According to HSE, Ge2SiC (P-4m2) (at 6 GPa) has a calculated band-gap energy of 0.00 eV.
According to HISS, layered lithium niobite (+1% (10$\bar{1}$0) biaxial strain) has a calculated band-gap energy of 2.63 eV.